First-principles data

| formula | space group | case | functional | remark | formation energy [eV] |
|---|---|---|---|---|---|
| ordered Hf0.5Zr0.5N | Pmmn | V_N⁰ defect, 32-site supercell, all Δμ = 0 relative to the elemental phases | r2SCAN+D3(BJ) | - | 3.88 |
| Fe6CoSi | P4/mmm | V_Co⁰ defect, 32-site supercell, all Δμ = 0 relative to the elemental phases | r2SCAN meta-GGA | - | 2.50 |
| Ag2CuSnSe4 | I-4 | Cu_Sn⁰ defect, 32-site supercell, all Δμ = 0 relative to the elemental phases | HSE06 hybrid DFT | doubtful: it includes the strain energy of another functional's geometry | 2.58 |
| Mg3Cd2Zn3O8 | Cm | neutral Zn vacancy (site 3 of 3), 32-atom cell, from the pure elements | DFT (PBEsol) | - | 6.06 |
| Y4As3Te | Pmmm | V_Te⁰ defect, 32-site supercell, all Δμ = 0 relative to the elemental phases | r2SCAN meta-GGA | - | 3.74 |
| Li2MgI4 | Cmmm | neutral Li vacancy, 42-atom cell, from the pure elements | DFT (PBEsol) | - | 3.22 |
| CuInTe2 | R3m | Cu_i⁰ defect, 28-site supercell, all Δμ = 0 relative to the elemental phases | r2SCAN meta-GGA | - | 0.97 |
| ScIn2AlN4 | P2/m | V_In⁰ defect (site 1 of 2), 32-site supercell, all Δμ = 0 relative to the elemental phases | DFT (PBEsol) | doubtful | 3.23 |
| Ba2TiSe4 | P2_1/m | V_Se⁰ defect (site 2 of 3), 28-site supercell, all Δμ = 0 relative to the elemental phases | HSE06 hybrid DFT | doubtful: it includes the strain energy of another functional's geometry | 3.67 |
| Mg4Au2Zn | R-3m | V_Au⁰ defect, 28-site supercell, all Δμ = 0 relative to the elemental phases | r2SCAN+D3(BJ) | - | 2.25 |
| Cd3ZnS2Te2 | P3m1 | V_Cd⁰ defect (site 3 of 3), 32-site supercell, all Δμ = 0 relative to the elemental phases | DFT-LDA | doubtful: it includes the strain energy of another functional's geometry | 2.69 |
| Pb2SeTe | Pmmn | neutral F interstitial, 32-atom cell, from the pure elements | DFT-LDA | doubtful: it includes the strain energy of another functional's geometry | -2.54 |